r²SCAN run on W-for-Ru substitution at the Σ7 [-111] (321) symmetrical tilt GB of RuAl (CsCl prototype), number of solute atoms per unit GB area = 1.0 nm⁻² (remark: not checked against measurements) finished: segregation energy at the most favourable site relative to the corresponding bulk RuAl site, negative if bound = -0.56 eV